DFT results

Compound	Symmetry	Case	Functional	Remark	Result	measured
Cs4Zn4Ga13Sb17	F-43m	temperature: 300	Boltzmann equation in PET-MAD, on a structure that the potential relaxed and DFT didn't	-	mean lattice thermal conductivity at 300 K by the Boltzmann equation in a learned potential 3.61 W/(m K); lattice thermal conductivity in its best direction at 300 K by the Boltzmann equation in a learned potential 3.61 W/(m K); lattice thermal conductivity in its worst direction at 300 K by the Boltzmann equation in a learned potential 3.61 W/(m K); ratio of the best direction's lattice thermal conductivity to the worst's at 300 K by the Boltzmann equation in a learned potential 1.00; mean lattice thermal conductivity with one isotope of each element at 300 K by the Boltzmann equation in a learned potential 3.63 W/(m K); mean width of the phonons, as a share of their frequency, at 300 K by the Boltzmann equation in a learned potential 0.81 %	-
Mg3SnAs2SeS	Pmm2	temperature: 300	Boltzmann equation in PET-MAD, on a structure that the potential relaxed and DFT didn't	-	mean lattice thermal conductivity at 300 K by the Boltzmann equation in a learned potential 13.99 W/(m K); lattice thermal conductivity in its best direction at 300 K by the Boltzmann equation in a learned potential 17.80 W/(m K); lattice thermal conductivity in its worst direction at 300 K by the Boltzmann equation in a learned potential 7.77 W/(m K); ratio of the best direction's lattice thermal conductivity to the worst's at 300 K by the Boltzmann equation in a learned potential 2.29; mean lattice thermal conductivity with one isotope of each element at 300 K by the Boltzmann equation in a learned potential 14.73 W/(m K); mean width of the phonons, as a share of their frequency, at 300 K by the Boltzmann equation in a learned potential 0.61 %	-
rhombohedral CuAlO₂	R3̄m	temperature: 300, grain: 20	Boltzmann equation in PET-MAD, on a structure that the potential relaxed and DFT didn't	-	mean lattice thermal conductivity at 300 K by the Boltzmann equation in a learned potential 59.36 W/(m K); lattice thermal conductivity in its best direction at 300 K by the Boltzmann equation in a learned potential 79.02 W/(m K); lattice thermal conductivity in its worst direction at 300 K by the Boltzmann equation in a learned potential 49.54 W/(m K); ratio of the best direction's lattice thermal conductivity to the worst's at 300 K by the Boltzmann equation in a learned potential 1.60; mean lattice thermal conductivity with one isotope of each element at 300 K by the Boltzmann equation in a learned potential 60.46 W/(m K); mean width of the phonons, as a share of their frequency, at 300 K by the Boltzmann equation in a learned potential 1.46 %	thermal conductivity = 3.5 W/(m K) (delafossite, 298 K, bulk material)
monoclinic LuY₃Al₂O₉	P2₁/c	temperature: 300	Boltzmann equation in PET-MAD, on a structure that the potential relaxed and DFT didn't	-	mean lattice thermal conductivity at 300 K by the Boltzmann equation in a learned potential 2.25 W/(m K); lattice thermal conductivity in its best direction at 300 K by the Boltzmann equation in a learned potential 2.77 W/(m K); lattice thermal conductivity in its worst direction at 300 K by the Boltzmann equation in a learned potential 1.91 W/(m K); ratio of the best direction's lattice thermal conductivity to the worst's at 300 K by the Boltzmann equation in a learned potential 1.45; mean lattice thermal conductivity with one isotope of each element at 300 K by the Boltzmann equation in a learned potential 2.25 W/(m K); mean width of the phonons, as a share of their frequency, at 300 K by the Boltzmann equation in a learned potential 2.75 %	-
tetragonal LiLaOTe	P4/nmm	temperature: 300	Boltzmann equation in PET-MAD, on a structure that the potential relaxed and DFT didn't	-	mean lattice thermal conductivity at 300 K by the Boltzmann equation in a learned potential 5.91 W/(m K); lattice thermal conductivity in its best direction at 300 K by the Boltzmann equation in a learned potential 7.23 W/(m K); lattice thermal conductivity in its worst direction at 300 K by the Boltzmann equation in a learned potential 3.27 W/(m K); ratio of the best direction's lattice thermal conductivity to the worst's at 300 K by the Boltzmann equation in a learned potential 2.21; mean lattice thermal conductivity with one isotope of each element at 300 K by the Boltzmann equation in a learned potential 6.17 W/(m K); mean width of the phonons, as a share of their frequency, at 300 K by the Boltzmann equation in a learned potential 1.77 %	-
Mg11HgAs8	C2	temperature: 300	Boltzmann equation in PET-MAD, on a structure that the potential relaxed and DFT didn't	-	mean lattice thermal conductivity at 300 K by the Boltzmann equation in a learned potential 0.97 W/(m K); lattice thermal conductivity in its best direction at 300 K by the Boltzmann equation in a learned potential 1.03 W/(m K); lattice thermal conductivity in its worst direction at 300 K by the Boltzmann equation in a learned potential 0.93 W/(m K); ratio of the best direction's lattice thermal conductivity to the worst's at 300 K by the Boltzmann equation in a learned potential 1.11; mean lattice thermal conductivity with one isotope of each element at 300 K by the Boltzmann equation in a learned potential 0.97 W/(m K); mean width of the phonons, as a share of their frequency, at 300 K by the Boltzmann equation in a learned potential 2.32 %	-
gamma-Ni₂SiO₄	-	temperature: 300	Boltzmann equation in PET-OMat, on a structure that the potential relaxed and DFT didn't	without scattering by spins	mean lattice thermal conductivity at 300 K by the Boltzmann equation in a learned potential 24.67 W/(m K); lattice thermal conductivity in its best direction at 300 K by the Boltzmann equation in a learned potential 24.67 W/(m K); lattice thermal conductivity in its worst direction at 300 K by the Boltzmann equation in a learned potential 24.67 W/(m K); ratio of the best direction's lattice thermal conductivity to the worst's at 300 K by the Boltzmann equation in a learned potential 1.00; mean lattice thermal conductivity with one isotope of each element at 300 K by the Boltzmann equation in a learned potential 25.27 W/(m K); lattice thermal conductivity along a at 300 K by the Boltzmann equation in a learned potential 24.67 W/(m K)	-
tetragonal Rh₂WO₆	P4₂/mnm	temperature: 300	Boltzmann equation in PET-MAD, on a structure that the potential relaxed and DFT didn't	-	mean lattice thermal conductivity at 300 K by the Boltzmann equation in a learned potential 21.63 W/(m K); lattice thermal conductivity in its best direction at 300 K by the Boltzmann equation in a learned potential 23.43 W/(m K); lattice thermal conductivity in its worst direction at 300 K by the Boltzmann equation in a learned potential 18.03 W/(m K); ratio of the best direction's lattice thermal conductivity to the worst's at 300 K by the Boltzmann equation in a learned potential 1.30; mean lattice thermal conductivity with one isotope of each element at 300 K by the Boltzmann equation in a learned potential 21.77 W/(m K); mean width of the phonons, as a share of their frequency, at 300 K by the Boltzmann equation in a learned potential 0.90 %	-
Ag2CdNiO4	P2/c	temperature: 300	Boltzmann equation in PET-MAD, on a structure that the potential relaxed and DFT didn't	-	mean lattice thermal conductivity at 300 K by the Boltzmann equation in a learned potential 6.37 W/(m K); lattice thermal conductivity in its best direction at 300 K by the Boltzmann equation in a learned potential 11.07 W/(m K); lattice thermal conductivity in its worst direction at 300 K by the Boltzmann equation in a learned potential 3.51 W/(m K); ratio of the best direction's lattice thermal conductivity to the worst's at 300 K by the Boltzmann equation in a learned potential 3.15; mean lattice thermal conductivity with one isotope of each element at 300 K by the Boltzmann equation in a learned potential 6.44 W/(m K); mean width of the phonons, as a share of their frequency, at 300 K by the Boltzmann equation in a learned potential 1.99 %	-
monoclinic K₂NaLiSi₄	P2₁/c	temperature: 300	Boltzmann equation in PET-MAD, on a structure that the potential relaxed and DFT didn't	-	mean lattice thermal conductivity at 300 K by the Boltzmann equation in a learned potential 0.68 W/(m K); lattice thermal conductivity in its best direction at 300 K by the Boltzmann equation in a learned potential 0.89 W/(m K); lattice thermal conductivity in its worst direction at 300 K by the Boltzmann equation in a learned potential 0.48 W/(m K); ratio of the best direction's lattice thermal conductivity to the worst's at 300 K by the Boltzmann equation in a learned potential 1.84; mean lattice thermal conductivity with one isotope of each element at 300 K by the Boltzmann equation in a learned potential 0.68 W/(m K); mean width of the phonons, as a share of their frequency, at 300 K by the Boltzmann equation in a learned potential 5.60 %	-
Pb2Lu2O7	Fd-3m	temperature: 300	Boltzmann equation in PET-MAD, on a structure that the potential relaxed and DFT didn't	-	mean lattice thermal conductivity at 300 K by the Boltzmann equation in a learned potential 3.19 W/(m K); lattice thermal conductivity in its best direction at 300 K by the Boltzmann equation in a learned potential 3.19 W/(m K); lattice thermal conductivity in its worst direction at 300 K by the Boltzmann equation in a learned potential 3.19 W/(m K); ratio of the best direction's lattice thermal conductivity to the worst's at 300 K by the Boltzmann equation in a learned potential 1.00; mean lattice thermal conductivity with one isotope of each element at 300 K by the Boltzmann equation in a learned potential 3.19 W/(m K); mean width of the phonons, as a share of their frequency, at 300 K by the Boltzmann equation in a learned potential 4.44 %	-
cubic Lu₃CrO₆	Ia3̄	temperature: 300	Boltzmann equation in PET-OMat, on a structure that the potential relaxed and DFT didn't	-	mean lattice thermal conductivity at 300 K by the Boltzmann equation in a learned potential 9.63 W/(m K); lattice thermal conductivity in its best direction at 300 K by the Boltzmann equation in a learned potential 9.63 W/(m K); lattice thermal conductivity in its worst direction at 300 K by the Boltzmann equation in a learned potential 9.63 W/(m K); ratio of the best direction's lattice thermal conductivity to the worst's at 300 K by the Boltzmann equation in a learned potential 1.00; mean lattice thermal conductivity with one isotope of each element at 300 K by the Boltzmann equation in a learned potential 9.63 W/(m K); mean width of the phonons, as a share of their frequency, at 300 K by the Boltzmann equation in a learned potential 1.46 %	-
orthorhombic CsAgSiP₂	Cmme	temperature: 300	Boltzmann equation in PET-MAD, on a structure that the potential relaxed and DFT didn't	-	mean lattice thermal conductivity at 300 K by the Boltzmann equation in a learned potential 2.14 W/(m K); lattice thermal conductivity in its best direction at 300 K by the Boltzmann equation in a learned potential 4.12 W/(m K); lattice thermal conductivity in its worst direction at 300 K by the Boltzmann equation in a learned potential 0.70 W/(m K); ratio of the best direction's lattice thermal conductivity to the worst's at 300 K by the Boltzmann equation in a learned potential 5.88; mean lattice thermal conductivity with one isotope of each element at 300 K by the Boltzmann equation in a learned potential 2.16 W/(m K); mean width of the phonons, as a share of their frequency, at 300 K by the Boltzmann equation in a learned potential 2.20 %	-
rhombohedral ordered Mg₀.₅Zn₀.₅S	R3m	temperature: 300, grain: 20	Boltzmann equation in PET-MAD, on a structure that the potential relaxed and DFT didn't	-	mean lattice thermal conductivity at 300 K by the Boltzmann equation in a learned potential 18.33 W/(m K); lattice thermal conductivity in its best direction at 300 K by the Boltzmann equation in a learned potential 19.66 W/(m K); lattice thermal conductivity in its worst direction at 300 K by the Boltzmann equation in a learned potential 15.67 W/(m K); ratio of the best direction's lattice thermal conductivity to the worst's at 300 K by the Boltzmann equation in a learned potential 1.25; mean lattice thermal conductivity with one isotope of each element at 300 K by the Boltzmann equation in a learned potential 19.29 W/(m K); mean width of the phonons, as a share of their frequency, at 300 K by the Boltzmann equation in a learned potential 1.00 %	-
orthorhombic Bi₂TeO₆	Pbca	temperature: 300	Boltzmann equation in PET-MAD, on a structure that the potential relaxed and DFT didn't	-	mean lattice thermal conductivity at 300 K by the Boltzmann equation in a learned potential 2.98 W/(m K); lattice thermal conductivity in its best direction at 300 K by the Boltzmann equation in a learned potential 3.94 W/(m K); lattice thermal conductivity in its worst direction at 300 K by the Boltzmann equation in a learned potential 1.59 W/(m K); ratio of the best direction's lattice thermal conductivity to the worst's at 300 K by the Boltzmann equation in a learned potential 2.47; mean lattice thermal conductivity with one isotope of each element at 300 K by the Boltzmann equation in a learned potential 2.98 W/(m K); mean width of the phonons, as a share of their frequency, at 300 K by the Boltzmann equation in a learned potential 2.66 %	-
Li3Ag3Lu6Mg20S32	R32	temperature: 300	Boltzmann equation in PET-MAD, on a structure that the potential relaxed and DFT didn't	-	mean lattice thermal conductivity at 300 K by the Boltzmann equation in a learned potential 1.28 W/(m K); lattice thermal conductivity in its best direction at 300 K by the Boltzmann equation in a learned potential 1.35 W/(m K); lattice thermal conductivity in its worst direction at 300 K by the Boltzmann equation in a learned potential 1.25 W/(m K); ratio of the best direction's lattice thermal conductivity to the worst's at 300 K by the Boltzmann equation in a learned potential 1.08; mean lattice thermal conductivity with one isotope of each element at 300 K by the Boltzmann equation in a learned potential 1.28 W/(m K); mean width of the phonons, as a share of their frequency, at 300 K by the Boltzmann equation in a learned potential 4.40 %	-
tetragonal NbVO₅	P4/n	temperature: 300	Boltzmann equation in PET-MAD, on a structure that the potential relaxed and DFT didn't	-	mean lattice thermal conductivity at 300 K by the Boltzmann equation in a learned potential 5.05 W/(m K); lattice thermal conductivity in its best direction at 300 K by the Boltzmann equation in a learned potential 5.94 W/(m K); lattice thermal conductivity in its worst direction at 300 K by the Boltzmann equation in a learned potential 3.27 W/(m K); ratio of the best direction's lattice thermal conductivity to the worst's at 300 K by the Boltzmann equation in a learned potential 1.82; mean lattice thermal conductivity with one isotope of each element at 300 K by the Boltzmann equation in a learned potential 5.05 W/(m K); mean width of the phonons, as a share of their frequency, at 300 K by the Boltzmann equation in a learned potential 2.51 %	-
orthorhombic KInBiSb₂P	Pnma	temperature: 300	Boltzmann equation in PET-MAD, on a structure that the potential relaxed and DFT didn't	-	mean lattice thermal conductivity at 300 K by the Boltzmann equation in a learned potential 1.41 W/(m K); lattice thermal conductivity in its best direction at 300 K by the Boltzmann equation in a learned potential 2.93 W/(m K); lattice thermal conductivity in its worst direction at 300 K by the Boltzmann equation in a learned potential 0.54 W/(m K); ratio of the best direction's lattice thermal conductivity to the worst's at 300 K by the Boltzmann equation in a learned potential 5.39; mean lattice thermal conductivity with one isotope of each element at 300 K by the Boltzmann equation in a learned potential 1.42 W/(m K); mean width of the phonons, as a share of their frequency, at 300 K by the Boltzmann equation in a learned potential 1.73 %	-
rhombohedral Sc₆WO₁₂	R3̄	temperature: 300	Boltzmann equation in PET-MAD, on a structure that the potential relaxed and DFT didn't	-	mean lattice thermal conductivity at 300 K by the Boltzmann equation in a learned potential 7.36 W/(m K); lattice thermal conductivity in its best direction at 300 K by the Boltzmann equation in a learned potential 7.75 W/(m K); lattice thermal conductivity in its worst direction at 300 K by the Boltzmann equation in a learned potential 6.59 W/(m K); ratio of the best direction's lattice thermal conductivity to the worst's at 300 K by the Boltzmann equation in a learned potential 1.18; mean lattice thermal conductivity with one isotope of each element at 300 K by the Boltzmann equation in a learned potential 7.37 W/(m K); mean width of the phonons, as a share of their frequency, at 300 K by the Boltzmann equation in a learned potential 1.79 %	-
orthorhombic ZrW₂N₄	P2₁2₁2₁	temperature: 300	Boltzmann equation in PET-MAD, on a structure that the potential relaxed and DFT didn't	-	mean lattice thermal conductivity at 300 K by the Boltzmann equation in a learned potential 42.19 W/(m K); lattice thermal conductivity in its best direction at 300 K by the Boltzmann equation in a learned potential 52.11 W/(m K); lattice thermal conductivity in its worst direction at 300 K by the Boltzmann equation in a learned potential 24.96 W/(m K); ratio of the best direction's lattice thermal conductivity to the worst's at 300 K by the Boltzmann equation in a learned potential 2.09; mean lattice thermal conductivity with one isotope of each element at 300 K by the Boltzmann equation in a learned potential 46.36 W/(m K); mean width of the phonons, as a share of their frequency, at 300 K by the Boltzmann equation in a learned potential 0.26 %	-
CsHgSbTe3	Cc	temperature: 300	Boltzmann equation in PET-MAD, on a structure that the potential relaxed and DFT didn't	-	mean lattice thermal conductivity at 300 K by the Boltzmann equation in a learned potential 0.35 W/(m K); lattice thermal conductivity in its best direction at 300 K by the Boltzmann equation in a learned potential 0.44 W/(m K); lattice thermal conductivity in its worst direction at 300 K by the Boltzmann equation in a learned potential 0.23 W/(m K); ratio of the best direction's lattice thermal conductivity to the worst's at 300 K by the Boltzmann equation in a learned potential 1.90; mean lattice thermal conductivity with one isotope of each element at 300 K by the Boltzmann equation in a learned potential 0.35 W/(m K); mean width of the phonons, as a share of their frequency, at 300 K by the Boltzmann equation in a learned potential 6.50 %	-
cubic Na₃Li₃Al₂H₁₂	Ia3̄d	temperature: 300	Boltzmann equation in PET-MAD, on a structure that the potential relaxed and DFT didn't	-	mean lattice thermal conductivity at 300 K by the Boltzmann equation in a learned potential 3.17 W/(m K); lattice thermal conductivity in its best direction at 300 K by the Boltzmann equation in a learned potential 3.17 W/(m K); lattice thermal conductivity in its worst direction at 300 K by the Boltzmann equation in a learned potential 3.17 W/(m K); ratio of the best direction's lattice thermal conductivity to the worst's at 300 K by the Boltzmann equation in a learned potential 1.00; mean lattice thermal conductivity with one isotope of each element at 300 K by the Boltzmann equation in a learned potential 3.17 W/(m K); mean width of the phonons, as a share of their frequency, at 300 K by the Boltzmann equation in a learned potential 4.34 %	-
NaAlSn2Sb4	I-4	temperature: 300	Boltzmann equation in PET-MAD, on a structure that the potential relaxed and DFT didn't	-	mean lattice thermal conductivity at 300 K by the Boltzmann equation in a learned potential 1.79 W/(m K); lattice thermal conductivity in its best direction at 300 K by the Boltzmann equation in a learned potential 1.82 W/(m K); lattice thermal conductivity in its worst direction at 300 K by the Boltzmann equation in a learned potential 1.74 W/(m K); ratio of the best direction's lattice thermal conductivity to the worst's at 300 K by the Boltzmann equation in a learned potential 1.04; mean lattice thermal conductivity with one isotope of each element at 300 K by the Boltzmann equation in a learned potential 1.80 W/(m K); mean width of the phonons, as a share of their frequency, at 300 K by the Boltzmann equation in a learned potential 2.04 %	-
KAuAl2Se4	I41/acd	temperature: 300	Boltzmann equation in PET-MAD, on a structure that the potential relaxed and DFT didn't	-	mean lattice thermal conductivity at 300 K by the Boltzmann equation in a learned potential 0.64 W/(m K); lattice thermal conductivity in its best direction at 300 K by the Boltzmann equation in a learned potential 0.80 W/(m K); lattice thermal conductivity in its worst direction at 300 K by the Boltzmann equation in a learned potential 0.56 W/(m K); ratio of the best direction's lattice thermal conductivity to the worst's at 300 K by the Boltzmann equation in a learned potential 1.42; mean lattice thermal conductivity with one isotope of each element at 300 K by the Boltzmann equation in a learned potential 0.65 W/(m K); mean width of the phonons, as a share of their frequency, at 300 K by the Boltzmann equation in a learned potential 2.99 %	-
NdCrB4	Pbam	temperature: 300	Boltzmann equation in PET-OMat, on a structure that the potential relaxed and DFT didn't	without scattering by electrons or spins; metallic, and in good metals electrons carry most of the heat; the lattice part leaves out scattering by electrons, so may be too high	mean lattice thermal conductivity at 300 K by the Boltzmann equation in a learned potential 31.33 W/(m K); mean lattice thermal conductivity with one isotope of each element at 300 K by the Boltzmann equation in a learned potential 33.79 W/(m K)	-
monoclinic Ga₂SiO₅	P2₁/m	temperature: 300	Boltzmann equation in PET-MAD, on a structure that the potential relaxed and DFT didn't	-	mean lattice thermal conductivity at 300 K by the Boltzmann equation in a learned potential 11.68 W/(m K); lattice thermal conductivity in its best direction at 300 K by the Boltzmann equation in a learned potential 16.67 W/(m K); lattice thermal conductivity in its worst direction at 300 K by the Boltzmann equation in a learned potential 8.55 W/(m K); ratio of the best direction's lattice thermal conductivity to the worst's at 300 K by the Boltzmann equation in a learned potential 1.95; mean lattice thermal conductivity with one isotope of each element at 300 K by the Boltzmann equation in a learned potential 11.75 W/(m K); mean width of the phonons, as a share of their frequency, at 300 K by the Boltzmann equation in a learned potential 1.52 %	-
tetragonal Cu₂CdTiS₄	P4̄2m	temperature: 300	Boltzmann equation in PET-MAD, on a structure that the potential relaxed and DFT didn't	-	mean lattice thermal conductivity at 300 K by the Boltzmann equation in a learned potential 1.99 W/(m K); lattice thermal conductivity in its best direction at 300 K by the Boltzmann equation in a learned potential 2.44 W/(m K); lattice thermal conductivity in its worst direction at 300 K by the Boltzmann equation in a learned potential 1.11 W/(m K); ratio of the best direction's lattice thermal conductivity to the worst's at 300 K by the Boltzmann equation in a learned potential 2.20; mean lattice thermal conductivity with one isotope of each element at 300 K by the Boltzmann equation in a learned potential 2.01 W/(m K); mean width of the phonons, as a share of their frequency, at 300 K by the Boltzmann equation in a learned potential 3.02 %	-
monoclinic SnAs₂	C2/m	temperature: 300	Boltzmann equation in PET-MAD, on a structure that the potential relaxed and DFT didn't	-	mean lattice thermal conductivity at 300 K by the Boltzmann equation in a learned potential 13.04 W/(m K); lattice thermal conductivity in its best direction at 300 K by the Boltzmann equation in a learned potential 25.34 W/(m K); lattice thermal conductivity in its worst direction at 300 K by the Boltzmann equation in a learned potential 3.08 W/(m K); ratio of the best direction's lattice thermal conductivity to the worst's at 300 K by the Boltzmann equation in a learned potential 8.22; mean lattice thermal conductivity with one isotope of each element at 300 K by the Boltzmann equation in a learned potential 13.51 W/(m K); mean width of the phonons, as a share of their frequency, at 300 K by the Boltzmann equation in a learned potential 0.52 %	-
SrLaCuHgO4	P2/m	temperature: 300, grain: 50	Boltzmann equation in PET-MAD, on a structure that the potential relaxed and DFT didn't	-	mean lattice thermal conductivity at 300 K by the Boltzmann equation in a learned potential 7.82 W/(m K); lattice thermal conductivity in its best direction at 300 K by the Boltzmann equation in a learned potential 11.52 W/(m K); lattice thermal conductivity in its worst direction at 300 K by the Boltzmann equation in a learned potential 5.39 W/(m K); ratio of the best direction's lattice thermal conductivity to the worst's at 300 K by the Boltzmann equation in a learned potential 2.14; mean lattice thermal conductivity with one isotope of each element at 300 K by the Boltzmann equation in a learned potential 7.86 W/(m K); mean width of the phonons, as a share of their frequency, at 300 K by the Boltzmann equation in a learned potential 2.88 %	-
tetragonal Zn₃BeS₄	P4̄m2	temperature: 300	Boltzmann equation in PET-MAD, on a structure that the potential relaxed and DFT didn't	-	mean lattice thermal conductivity at 300 K by the Boltzmann equation in a learned potential 18.37 W/(m K); mean lattice thermal conductivity with one isotope of each element at 300 K by the Boltzmann equation in a learned potential 20.00 W/(m K); mean width of the phonons, as a share of their frequency, at 300 K by the Boltzmann equation in a learned potential 1.14 %; share of the lattice thermal conductivity that is tunnelling between modes at 300 K by the Boltzmann equation in a learned potential 1.22 %; share of the heat-carrying phonons' scattering that is by four-phonon collisions at 300 K by the Boltzmann equation in a learned potential 14.4 %; free path beyond which half of the heat is carried at 300 K by the Boltzmann equation in a learned potential 179.4 nm	-
tetragonal CuGaGe₂P₄	I4̄	temperature: 300	Boltzmann equation in PET-MAD, on a structure that the potential relaxed and DFT didn't	-	mean lattice thermal conductivity at 300 K by the Boltzmann equation in a learned potential 34.17 W/(m K); lattice thermal conductivity in its best direction at 300 K by the Boltzmann equation in a learned potential 34.44 W/(m K); lattice thermal conductivity in its worst direction at 300 K by the Boltzmann equation in a learned potential 33.61 W/(m K); ratio of the best direction's lattice thermal conductivity to the worst's at 300 K by the Boltzmann equation in a learned potential 1.02; mean lattice thermal conductivity with one isotope of each element at 300 K by the Boltzmann equation in a learned potential 36.07 W/(m K); mean width of the phonons, as a share of their frequency, at 300 K by the Boltzmann equation in a learned potential 0.90 %	-
triclinic YScTe₂Se₂	P1̄	temperature: 300	Boltzmann equation in PET-MAD, on a structure that the potential relaxed and DFT didn't	-	mean lattice thermal conductivity at 300 K by the Boltzmann equation in a learned potential 1.07 W/(m K); lattice thermal conductivity in its best direction at 300 K by the Boltzmann equation in a learned potential 1.29 W/(m K); lattice thermal conductivity in its worst direction at 300 K by the Boltzmann equation in a learned potential 0.79 W/(m K); ratio of the best direction's lattice thermal conductivity to the worst's at 300 K by the Boltzmann equation in a learned potential 1.63; mean lattice thermal conductivity with one isotope of each element at 300 K by the Boltzmann equation in a learned potential 1.07 W/(m K); mean width of the phonons, as a share of their frequency, at 300 K by the Boltzmann equation in a learned potential 3.25 %	-